At the HISS level, an isolated sheet of Al1 Na1 P2 Se6 shows an ionization energy of 7.18 eV.

At the PBEsol level, a (110)-oriented surface of tetragonal Ge1 Mg1 N2 [I-42d, #122] (10.0 Å film) shows an ionization energy of 5.38 eV.

At the HSE06+D3 level, an isolated sheet of monoclinic Sb2 Se1 Te2 [P2/m, #10] (3 layers) shows an ionization energy of 5.09 eV.

At the TASK level, a (110)-oriented surface of tetragonal As1 B1 Si2 [I-42d, #122] (3.6 Å film) shows an ionization energy of 4.91 eV.

According to r2SCAN, a (10-10)-oriented surface of rhombohedral Lu1 Na1 O2 [R-3m, #166] (3.8 Å film) has an ionization energy of 3.40 eV.

According to PBEsol, a (0001)-oriented surface of rhombohedral Sc2 Te3 [R-3c, #167] (9.9 Å film) has an ionization energy of 5.31 eV.

According to HSE06, a (100)-oriented surface of tetragonal Al2 Ca1 Te4 [I422, #97] (4.0 Å film) has an ionization energy of 5.99 eV.

According to PBEsol, the (110) surface of Y2V2O7 [C2/m] (16.0 Å film) has an ionization energy of 3.11 eV.

According to optB88-vdW, a (100)-oriented surface of monoclinic Ba4 I5 P1 [C2/m, #12] (10.1 Å film) has an ionization energy of 4.77 eV.

According to HSE06, a (11-20) surface slab of B1 Rb1 S2 (about 8 Å thick) has an ionization energy of 4.72 eV.

According to HSE06, a (100)-oriented surface of orthorhombic Ag1 P1 S1 [Pnma, #62] (11.8 Å film) has an ionization energy of 4.98 eV.

At the r2SCAN level, the (010) surface of CuHg2InSe4 [Cm] (6.3 Å film) shows an ionization energy of 5.13 eV.